Calculated properties

The band of the Si-O stretch of OH bonded to Si (mixed with the motion of the slab's own bonds; 2 modes per cell) at the reacting site before the step O-HfCl3* + NH3 → O-HfCl2(NH2)* + HCl (earlier: HfCl4 binds at O-H and loses Cl as HCl) on α-cristobalite SiO2(101) with 4.9 single silanols per nm² (1.6 nm² cell) was studied in rev-vdW-DF2 (remark: not checked against measurements), where its infrared intensity (per cell, field normal to the surface) equals 2.4 km/mol.